First-principles data

Within HSE06, CdCaF4 in P4/mmm (+1.6% (100) biaxial strain, out-of-plane dimension fixed) is found to have a calculated band-gap energy of 6.0 eV.
InAlPSb in R3m was studied in AM05 (remark: doubtful: the gap is so narrow that the bands may be crossed or inverted), where its calculated band-gap energy equals 0.1 eV.
Within HSE06@PBE, SnPSe3 in P2_1/c is found to have a calculated band-gap energy of 1.9 eV. As measured, SnPSe3 (P21/c) has a band gap of 1.73 eV (single crystal).
Within LAK, InBAsSb in Pmm2 (external pressure of 4.5 GPa) is found to have a calculated band-gap energy of 0.0 eV.